GGA-PBEsol predicts that a neutral Ti-on-Hf antisite in a sheet of HfTiSnS6 (36-atom cell) (remark: doubtful) has an electron affinity (EA) of 5.96 eV.